Calculations on interstitial Co in diamond-cubic Ge (Fd-3m) (at the measured lattice, charge +1, spin 1, about Td symmetry, nucleus: Ge with 4 Ge at 2.45 to 2.49 Å and 1 Co at 2.53 Å, 2.53 Å from the atom with the most spin, mean of 4 alike) with r²SCAN on HSE06 geometries yield a N↑ − N↓ in the atom's Voronoi cell of 0.026 electrons.
With r²SCAN on HSE06 geometries, we obtain for the S_Si–Se_Si pair in Si-I (charge +1, spin 1/2, about C3v symmetry, nucleus: Si with 4 Si at 2.35 to 2.36 Å, 4.62 Å from the atom with the most spin, mean of 3 alike) (remark: probably depends on the cell's size; sensitive to the k-mesh) a N↑ − N↓ in the atom's Voronoi cell of 0.006 electrons.
Calculations on an Os_Ga center in β-Ga2O3 (charge +2, spin 3/2, on the Ga site with 6 O at a mean 2.00 Å, about Cs symmetry, nucleus: Ga with 6 O at 1.90 to 2.19 Å, 3.14 Å from the atom with the most spin, mean of 2 alike) with DD-PBE0 on HSE06 geometries yield a N↑ − N↓ in the atom's Voronoi cell of 0.010 electrons.
Calculations on Al on Y's site next to Al on Y's site in cubic Y2O3 (Ia-3) (charge -1, spin 1/2, on the Y site with 6 O at a mean 2.28 Å and the Y site with 6 O at a mean 2.28 Å, about C1 symmetry, nucleus: Y with 6 O at 2.24 to 2.39 Å, 3.83 Å from the atom with the most spin) with DD-PBE0 on HSE06 geometries yield a N↑ − N↓ in the atom's Voronoi cell of 0.120 electrons.
Calculations on Ag on C's site in C (Fd-3m) (charge +2, spin 1/2, about C3v symmetry, nucleus: C with 3 C at 1.49 Å and 1 Ag at 1.89 Å, with the most spin) with r²SCAN on HSE06 geometries yield a N↑ − N↓ in the atom's Voronoi cell of 0.468 electrons.
Calculations on the Hf_La–V_O pair in A-La2O3 (charge -2, spin 3/2, on the O site with 4 La at a mean 2.39 Å, about C3v symmetry, nucleus: La with 7 O at 2.39 to 2.79 Å, 3.87 Å from the atom with the most spin, mean of 3 alike) with DD-PBE0 on HSE06 geometries (remark: the ground state is unsure) yield a N↑ − N↓ in the atom's Voronoi cell of 0.033 electrons.
With PBEsol on HSE06 geometries, we obtain for the As_Si–B_C pair in 4H-SiC (4H polytype, charge +1, spin 1/2, on the quasi-cubic site of C and the quasi-cubic site of Si, about C1 symmetry, nucleus: Si with 4 C at 1.88 to 1.90 Å, 4.75 Å from the atom with the most spin) (remark: probably depends on the cell's size) a N↑ − N↓ in the atom's Voronoi cell of 0.011 electrons.
With hybrid DFT (HSE06), we obtain for the Y_Al–Zr_Al pair in wurtzite AlN (P63mc, No. 186) (charge -1, spin 1, about Cs symmetry, nucleus: Y with 5 N at 2.18 to 2.87 Å, part of the defect, 2.89 Å from the atom with the most spin) (remark: sensitive to the k-mesh) a N↑ − N↓ in the atom's Voronoi cell of 0.336 electrons, a N_s↑ − N_s↓ in the atom's PAW sphere of 0.007 electrons, a p-projected spin magnetization within the atom's PAW sphere of 0.082 electrons, an atomic d spin population ρ_d (PAW sphere) of 0.257 electrons and a f component of the site's PAW-sphere spin magnetisation of 0.012 electrons.
With hybrid DFT (HSE06), we obtain for interstitial Ta in α-Al2O3 (R-3c) (charge +1, spin 1, about S6 symmetry, nucleus: Ta with 6 O at 2.15 Å and 2 Al at 2.30 Å, part of the defect and with the most spin) a N↑ − N↓ in the atom's Voronoi cell of 1.315 electrons, a N_s↑ − N_s↓ in the atom's PAW sphere of 0.121 electrons, a p-projected spin magnetization within the atom's PAW sphere of -0.001 electrons, an atomic d spin population ρ_d (PAW sphere) of 1.313 electrons and a f component of the site's PAW-sphere spin magnetisation of 0.001 electrons.
Calculations on the C_O–W_Hf pair in m-HfO2 (charge -1, spin 1/2, on the O site with 4 Hf at a mean 2.20 Å, about C1 symmetry, nucleus: Hf with 6 O at 2.04 to 2.27 Å and 1 C at 2.26 Å, 3.24 Å from the atom with the most spin) with hybrid DFT (HSE06) yield a N↑ − N↓ in the atom's Voronoi cell of -0.008 electrons, a p-projected spin magnetization within the atom's PAW sphere of -0.001 electrons and an atomic d spin population ρ_d (PAW sphere) of -0.006 electrons.
Calculations on Mg on Ga's site next to interstitial H in zinc-blende GaP (F-43m) (charge -1, spin 1/2, about Cs symmetry, nucleus: P with 1 H at 1.55 Å, 3 Ga at 2.34 to 2.49 Å and 1 Mg at 2.49 Å, 2.49 Å from the atom with the most spin) with DD-PBE0 on HSE06 geometries (remark: this charge is never the stable one) yield a N↑ − N↓ in the atom's Voronoi cell of 0.146 electrons.
Calculations on Cl on O's site next to Si on Zr's site in monoclinic ZrO2 (P21/c) (charge 0, spin 1/2, on the O site with 3 Zr at a mean 2.09 Å, about C1 symmetry, nucleus: Zr with 6 O at 2.11 to 2.30 Å and 1 Cl at 2.54 Å, with the most spin) with r²SCAN on HSE06 geometries (remark: this charge is never the stable one) yield a N↑ − N↓ in the atom's Voronoi cell of 0.313 electrons.
With hybrid DFT (HSE06), we obtain for the Si_Hf–Si_Hf pair in HfSiO4 (I41/amd, No. 141) (charge +2, spin 1, about C1 symmetry, nucleus: Si with 4 O at 1.60 to 1.70 Å, 1.7 Å from the atom with the most spin) a N↑ − N↓ in the atom's Voronoi cell of -0.005 electrons, a N_s↑ − N_s↓ in the atom's PAW sphere of -0.004 electrons, a p-projected spin magnetization within the atom's PAW sphere of -0.009 electrons and an atomic d spin population ρ_d (PAW sphere) of 0.002 electrons.
Calculations on a W_i center in zinc-blende SiGe (F-43m, No. 216) (an ordered alloy, charge +1, spin 1/2, about C3v symmetry, nucleus: Si with 4 Ge at 2.40 to 2.43 Å and 1 W at 2.52 Å, 2.52 Å from the atom with the most spin) with PBEsol on HSE06 geometries (remark: sensitive to the k-mesh) yield a N↑ − N↓ in the atom's Voronoi cell of 0.023 electrons.
With DD-PBE0 on HSE06 geometries, we obtain for Mg on Hf's site next to Sr on Hf's site in HfZrO4 (Pc) (polar orthorhombic phase, Hf and Zr in alternate (001) planes, charge -1, spin 1/2, about C1 symmetry, nucleus: Hf with 7 O at 2.05 to 2.27 Å, 4.56 Å from the atom with the most spin) (remark: this charge is never the stable one) a N↑ − N↓ in the atom's Voronoi cell of 0.000 electrons.
With hybrid DFT (HSE06), we obtain for Zr on Si's site next to interstitial Cu in α-quartz SiO2 (P3221) (charge 0, spin 1/2, about C1 symmetry, nucleus: Cu with 3 O at 2.13 to 2.44 Å and 1 Zr at 2.61 Å, part of the defect and with the most spin) (remark: this charge is never the stable one) a N↑ − N↓ in the atom's Voronoi cell of 0.421 electrons, a N_s↑ − N_s↓ in the atom's PAW sphere of 0.151 electrons, a p-projected spin magnetization within the atom's PAW sphere of 0.023 electrons and an atomic d spin population ρ_d (PAW sphere) of -0.051 electrons.
With hybrid DFT (HSE06), we obtain for the Si_B–V_B pair in BN (F-43m, No. 216) (charge 0, spin 1, about Cs symmetry, nucleus: Si with 4 N at 1.62 to 1.72 Å, part of the defect, 4.0 Å from the atom with the most spin) a N↑ − N↓ in the atom's Voronoi cell of 0.003 electrons, a p-projected spin magnetization within the atom's PAW sphere of 0.001 electrons and an atomic d spin population ρ_d (PAW sphere) of 0.002 electrons.
Calculations on a Cr_Sn center in tetragonal rutile SnO2 (charge +2, spin 1, about C2v symmetry, nucleus: Sn with 6 O at 2.05 to 2.13 Å, 3.16 Å from the atom with the most spin, mean of 2 alike) with hybrid DFT (HSE06) yield a N↑ − N↓ in the atom's Voronoi cell of 0.010 electrons, a N_s↑ − N_s↓ in the atom's PAW sphere of 0.009 electrons, a p-projected spin magnetization within the atom's PAW sphere of 0.006 electrons and an atomic d spin population ρ_d (PAW sphere) of 0.001 electrons.
Calculations on Ge on Si's site next to Ge on Si's site in β-Si3N4 (P63/m) (charge -1, spin 1/2, about C1 symmetry, nucleus: Ge with 4 N at 1.87 to 1.93 Å, part of the defect and with the most spin) with PBEsol on HSE06 geometries (remark: this charge is never the stable one) yield a N↑ − N↓ in the atom's Voronoi cell of 0.310 electrons.
Calculations on Li on Ga's site next to Sn on Ga's site in wurtzite GaN (P63mc) (charge 0, spin 1/2, about C1 symmetry, nucleus: Sn with 4 N at 2.00 to 2.08 Å, part of the defect, 4.67 Å from the atom with the most spin) with PBEsol on HSE06 geometries yield a N↑ − N↓ in the atom's Voronoi cell of 0.000 electrons.
With r²SCAN on HSE06 geometries, we obtain for As on Ga's site next to Te on As's site in zinc-blende GaAs (F-43m) (charge 0, spin 1/2, about C3v symmetry, nucleus: Te with 3 Ga at 2.63 Å, part of the defect, 3.43 Å from the atom with the most spin) a N↑ − N↓ in the atom's Voronoi cell of 0.022 electrons.
With hybrid DFT (HSE06), we obtain for the V_O–V_Si pair in ZrSiO4 (I41/amd, No. 141) (charge -3, spin 1/2, about Cs symmetry, nucleus: Si with 4 O at 1.63 to 1.64 Å, 2.93 Å from the atom with the most spin) a N↑ − N↓ in the atom's Voronoi cell of 0.007 electrons, a N_s↑ − N_s↓ in the atom's PAW sphere of 0.004 electrons, a p-projected spin magnetization within the atom's PAW sphere of 0.001 electrons and an atomic d spin population ρ_d (PAW sphere) of 0.002 electrons.